[r2SCAN+rVV10] orthorhombic LiMg6InTe8 [Imm2]: volume = 33.2 Å³ per atom